Simulation summary

crystal & symmetry & system & method & remark & result \\
\hline
(10-10)-oriented CaZnGe surface & P-62m & slab thickness = 6.0 Å & BEEF-vdW & doubtful: it includes the strain energy of another functional's geometry & surface energy σ 1.0 J/m2 \\
scheelite-type barium tungsten oxide & - & neutral F in an interstitial position (F$_{i}$), 24-atom host supercell & HISS & - & computed HOMO-LUMO energy gap ΔE$_{HL}$ 3.670 eV; total spin moment per cell 1 Bohr magnetons; largest on-site spin moment 0.668 Bohr magnetons \\
alpha-lanthanum metaborate & - & S substitutional on O (S$_{O}$) (site 1 of 3), 1/36 substitution & DD-r2SCANH & - & computed largest energy gap near the Fermi level 7.506 eV; computed HOMO-LUMO energy gap ΔE$_{HL}$ 7.506 eV \\
Ga$_7$N$_3$As$_4$ & R3 & - & DFT-HSE06 & - & computed largest energy gap near the Fermi level 1.267 eV; computed HOMO-LUMO energy gap ΔE$_{HL}$ 1.267 eV \\
(110)-oriented FePt$_4$Pd surface & P4/mmm & slab thickness = 7.7 Å & DFT-PBEsol & - & surface energy σ 2.3 J/m2 \\
BaSrAu4 & P6/mmm & (11-20) surface, 7.1 Å film & TASK & - & density of states within about 0.2 eV of the Fermi energy 0.271 states/eV per atom \\
HfSn$_3$Se$_8$ & P-1 & P substitutional on Se (P$_{Se}$) (site 1 of 4), 1/16 substitution & vdW-DF-cx & doubtful: the moment doesn't fit the electron count, so bands are partly filled on this k-mesh & total spin moment per cell 0.576 Bohr magnetons; largest on-site spin moment 0.125 Bohr magnetons \\
(100)-oriented Ag$_5$Cu$_3$ surface & C2/m & slab thickness = 4.5 Å & DFT (LDA) & doubtful: it includes the strain energy of another functional's geometry & surface energy σ 1.7 J/m2 \\
(010)-oriented IrRh$_2$In$_3$ surface & Cmmm & slab thickness = 19.7 Å & PET-OMat-S (machine-learned potential) & - & surface energy σ 1.1 J/m2 \\
monoclinic potassium gold chloride (KAuCl2) & C2/m, No. 12 & (100) surface, thickness t = 12.2 Å & HISS+SOC & - & ionization energy 7.5 eV \\
(110)-oriented CoPd$_3$ surface & P4/mmm & slab thickness = 3.8 Å & DFT-PBEsol & - & E$_{vac}$ − E$_F$ 5.1 eV \\
BaAl2Sn2 & P4/nmm & (100) surface, 10.1 Å film & DFT-PBEsol & - & surface energy σ 0.5 J/m2 \\
Sc4S5Se & C2/m & Ca substituting for Sc (next to 5 S and 1 Se), 6.25% Ca & DFT-PBEsol & - & cell parameter a 16.12 angstrom; b 3.709 angstrom; c 7.520 angstrom; average distance from the dopant site to its 6 nearest neighbors 2.779 angstrom; volume change per atom 0.245 % \\
(10-10)-oriented SrPtZn surface & P-62m & slab thickness = 12.5 Å & DFT-PBEsol & - & density of states within about 0.2 eV of the Fermi energy 0.302 states/eV per atom \\
BiSbOS2 & P4/nmm & - & rVV10 & - & formation enthalpy -0.8 eV per atom \\
Mn4Rh4CoIr3Si4 & P-43m & - & DFT-HSE06 & - & net magnetization 1.3 μ_B/atom \\
(110)-oriented PdAu$_2$Sn$_2$Sb$_2$ surface & C2/m & slab thickness = 11.9 Å & DFT-HSE06 & - & computed E$_{gap}$ 0.0 eV \\
(010)-oriented YHOSe surface & P2$_1$/m & slab thickness = 11.8 Å & DFT-HSE06 & - & computed E$_{gap}$ 3.4 eV \\
(100)-oriented Na$_2$TlPS$_4$ surface & I-42m & slab thickness = 10.6 Å & DFT (LDA) & doubtful: it includes the strain energy of another functional's geometry & surface energy σ 0.4 J/m2 \\
Cs$_2$AlH$_5$ & P4/mmm & - & DFT-PBEsol & - & formation enthalpy -0.3 eV per atom \\
MgAu$_5$Cu$_4$ & P4/mmm & - & DFT-r2SCAN & - & density of states within about 0.2 eV of the Fermi energy 0.293 states/eV per atom \\
MnAsS$_4$ & C2/m & 2D slab, 2L & DFT-r2SCAN & - & E$_{vac}$ − E$_F$ 5.7 eV \\
monoclinic Zn3SSeTe & Pm, No. 6 & neutral missing selenium atom (VSe) (site 1 of 2), calculated in a cell of 24 atoms & DFT-HSE06 & - & computed largest energy gap near the Fermi level 1.581 eV; computed HOMO-LUMO energy gap ΔE$_{HL}$ 1.581 eV \\
(100)-oriented Zr$_3$CoGe$_2$ surface & Pnma & slab thickness = 10.6 Å & DFT-HSE06 & - & E$_{vac}$ − E$_F$ 4.0 eV \\
(100)-oriented YGeS surface & I4/mmm & slab thickness = 3.7 Å & DFT-r2SCAN & - & nearest-neighbor distance averaged over all atoms 2.528 angstrom; slab thickness between the outermost nuclei 3.224 angstrom; minimum distance between any two atoms 2.391 angstrom \\
Ta$_2$CSi & P6$_3$/mmc & neutral C-on-Si antisite (C$_{Si}$), 32-atom host supercell & DFT-r2SCAN & - & average outward displacement of the defect's nearest neighbors -0.141 angstrom; greatest distance moved by any host atom 0.145 angstrom \\
CsKI2O6 & Pm & - & DFT-PBEsol & - & direction-averaged hole mass m$_h$ (harmonic mean) 0.624 mₑ; G$_{VRH}$ 14.99 GPa; E$_{VRH}$ 37.57 GPa; highest Γ-point phonon frequency of the simulation cell 763.5 cm-1; Hill-averaged Poisson ratio 0.253; longitudinal acoustic velocity (polycrystalline average) 3.094 km s⁻¹ \\
(100)-oriented Fe$_3$Al$_4$ surface & I4/mmm & slab thickness = 5.9 Å & DFT-r2SCAN & doubtful: it includes the strain energy of another functional's geometry & surface energy σ 2.1 J/m2 \\
Mg$_2$AgAlS$_4$ & I-42m & - & PBEsol+D3(BJ) & - & direction-averaged hole mass m$_h$ (harmonic mean) 1.652 mₑ \\
U$_2$Rh$_2$In & P4/mbm & - & MACE-MPA-0 (machine-learned potential) & - & atomic volume 21 Å³ per atom \\
(100)-oriented PtNi$_3$Al$_4$ surface & I4/mmm & slab thickness = 4.1 Å & DFT-HSE06 & - & E$_{vac}$ − E$_F$ 4.8 eV \\
ordered Sc$_{4.5}$Al$_{1.5}$N & P-3m1 & - & MS-B86bl & - & density of states within about 0.4 eV of the Fermi energy 0.763 states/eV per atom \\